DFT results

Ni(acac)2 adsorbed on Al-terminated Ni2Al3(10-11), acac: acetylacetonate by rev-vdW-DF2 => longest nickel-oxygen bond length in the adsorbate 2.10 Å